{"compound": "CsSi (cesium monosilicide)", "space_group": "I4_1/acd", "method": "SCAN", "formation energy from the elements [eV atom⁻¹]": -0.12}
{"compound": "Cs4RbAu5", "space_group": "Cmcm", "method": "r2SCAN", "formation energy from the elements [eV atom⁻¹]": -0.37}
{"compound": "YCu3O6", "space_group": "C2/m", "method": "r2SCAN", "formation energy from the elements [eV atom⁻¹]": -1.42}
{"compound": "sudburyite (palladium antimonide)", "method": "r2SCAN+rVV10", "formation energy from the elements [eV atom⁻¹]": -0.43}